First-principles data

We ran ωB97X-D3(BJ) on gaseous GeCl3(hfac)⁻ (doublet, anion of: trichloro(hexafluoroacetylacetonato)germane) and found that its shortest Ge-Cl distance (center to ligand) is 2.173 Å, its longest Ge-Cl distance (center to ligand) is 2.235 Å, its shortest Ge-O distance (center to ligand) is 1.825 Å, its longest Ge-O distance (center to ligand) is 1.899 Å, its smallest Cl-Ge-Cl angle is 92 degrees and its largest Cl-Ge-Cl angle is 121 degrees.